Simulation summary

Mo(cht)(CO)2*-decorated amorphous HfO2 (6.7 OH per nm²), made by Mo(cht)(CO)3 → Mo(cht)(CO)2* + CO, reaction Mo(cht)(CO)2* + H2 → Mo(cht)(CO)2(H2) (which leaves the surface), in-plane cell area 1.19 nm², pressure of the gas 10 Pa; transition-state theory on ωB97M-V//r²SCAN+rVV10 (remark: not checked against measurements; one patch of a glass that a learned potential made; the precursor's own reaction is doubtful; the reference surface relaxed to a lower form; the surface rearranged as it relaxed); Ea,des of the gaseous product at 250 °C (Arrhenius): 0.96 eV; base-10 logarithm of the product desorption rate constant in s⁻¹ at 250 °C: 8.5
amorphous WO3 with 4.1 OH/nm² (model of the native oxide on W), reaction O-H* + MoO2Cl2 → O-MoO2Cl* + HCl at a full inhibitor layer of trimethoxy(propyl)silane (bound by Si(nPr)(OMe)3 + H* → SiC5H13O2* + CH4O; 2.0 per nm²), less one molecule per cell,, supercell area of 1.46 nm²; ωB97M-V//r²SCAN+rVV10 (remark: not checked against measurements; one patch of a glass that a learned potential made); reaction energy to the adsorbed products, relative to the separated reactants: -0.35 eV